Simulation summary

hybrid DFT (HSE06) gives the neutral F_i defect in GaNaGeO4 (space group I-4, No. 82) (35 atoms per supercell, pure elements as reference) a formation energy of 0.07 eV.
DFT (PBEsol) gives a neutral Zn-on-Mg antisite (next to 1 S and 3 Te) in Mg2Zn5STe6 (space group R3m) (42-atom cell, from the pure elements) a formation energy of 0.82 eV.
mTASK gives the Li_Mg defect in RhMg2 (space group I4/mcm, No. 140) (substitution level 1/16) a density of states within about 0.4 eV of the Fermi level of 0.377 states/eV per atom.
DFT (r2SCAN) predicts that the neutral Ru_Al defect (8-fold site) in Al4PtRu3 (space group R-3m, No. 166) (32 atoms/cell) has a mean outward shift of the defect site's first shell of neighbours of 0.012 Å and a largest shift of a host atom of 0.057 Å.
DFT (r2SCAN) gives the Mo_Cu defect in stannite CdCu2SiTe4 (space group I-42m, No. 121) (substitution level 1/8) a lattice constant a of 6.176 Å, a lattice constant c of 11.92 Å, a mean distance from the doped site to its 4 nearest neighbours of 2.622 Å and a change in volume per atom of 1.470 %.
DFT (r2SCAN) gives the neutral S_Sn defect in SnPb3SSe3 (space group Amm2, No. 38) (32 atoms per supercell, pure elements as reference) a formation energy of 2.09 eV.
DFT (PBEsol) predicts that MoV3Ta8 (space group I4mm, No. 107) has a volume of 16.3 Å³ per atom.
hybrid DFT (HSE06) predicts that SnTiZn2Na4S2Se6 (space group Cm, No. 8) has a computed band gap of 1.63 eV.